formula; space group; system; method; remark; result; observed
BiSbTe3; P21/m; free-standing 2D crystal, 2 layers; HSE06@PBE; -; ionization potential 4.9 eV; -
bcc Nb (001); -; 14.7 Å film; r2SCAN+SOC; -; calculated band gap 0.0 eV; bulk Nb (Im-3m): band gap = 0 eV (a metal, no gap)
HfTiSi2; P21/m; -; DFT (PBE); -; "lattice constant a 5.149 Å; lattice constant b 3.719 Å; lattice constant c 6.760 Å; density 7.250 g/cm³; mean distance to the nearest neighbour 2.541 Å; β of the conventional cell 90.95 °"; -
MgCoO2; Pmn21; -; DFT (r2SCAN); not the ground state; largest spin moment on one atom 2.451 μB; -
fluorite-type AuGa2 (111); -; 14.3 Å film; PET-OMat-S (machine-learned potential); -; surface energy 0.5 J/m²; -
WAlN2 (11-20); P3m1; 7.5 Å film; vdW-DF-C09; -; work function 3.7 eV; -
MgZn3S3Se (11-20); R3m; 3.9 Å film; PET-OMAD-S (machine-learned potential); -; surface energy 0.4 J/m²; -
Si3C2Ge (100); Imm2; 9.6 Å film; RPBE+D3; -; ionization potential 5.2 eV; -
diamond-cubic Ge (111); Fd-3m; 13.3 Å film, hydrogen-capped; PET-OMat-S (machine-learned potential); -; surface energy relative to the bulk and H2 molecules 0.227 J/m²; -
Ru2Pt2NiAl5; P4mm; neutral Al vacancy defect (next to 6 Al, 4 Pt and 4 Ru), 40-atom cell, from the pure elements; DFT (r2SCAN); doubtful: it includes the strain energy of another functional's geometry; formation energy 3.4 eV; -
MgCNi3; Pm-3m; neutral Ni-on-Mg antisite, 35-atom cell, from the pure elements; DFT (PBE); -; formation energy 1.6 eV; -
Ga2Al2GeO8 (001); C2/m; 15.2 Å film; DFT (LDA); -; ionization potential 7.0 eV; -
Sc3In4GaBAl3N12; P3; -; DFT (r2SCAN); -; volume 13 Å³ per atom; -
InGa6As2Sb5; R3m; -; DFT (r2SCAN); -; density of states within about 0.4 eV of the Fermi level 0.040 states/eV per atom; -
alpha-quartz GeO2 (0001); -; 7.6 Å film; HSE06@PBE; -; ionization potential 9.6 eV; -
InGaAlAs3 (010); Imm2; 4.2 Å film; DFT (PBEsol); -; electron affinity 4.0 eV; -
InGaSSe; R3m; free-standing 2D crystal, 3 layers; r2SCAN+D3(BJ); -; cleavage energy 0.3 J/m²; -
InAl2P2As; Imm2; (100) surface, 6.0 Å film; HSE06@PBE; -; electron affinity 4.7 eV; -
GeSnSSe; R3m; (11-20) surface, 8.0 Å film; HSE06@PBE; -; calculated smallest direct gap 1.628 eV; -
KAu4Sn2; I4/mcm; La-on-K substitution, 1 in 4; DFT (r2SCAN); doubtful; substitution energy -0.9 eV; -
NaMnSb; P4/nmm; Cr-on-Mn substitution, 1 in 8; vdW-DF2; doubtful: the moment doesn't fit the electron count, so bands are partly filled on this k-mesh; "net spin moment of the cell 0.746 μB; largest spin moment on one atom 3.822 μB"; -
K2TaNbO6; P4/mmm; neutral O vacancy defect (next to 2 Ta), 30-atom cell, from the pure elements; SevenNet-l3i5 (machine-learned potential); -; formation energy 5.2 eV; -
Sn2Ge2Te3Se; -; free-standing 2D crystal; PET-MAD-S 1.6 (machine-learned potential); -; formation energy -0.1 eV per atom; -
Ca3ZnF8; Pm-3m; -; DFT (r2SCAN); -; mean electron effective mass 0.57 electron masses; -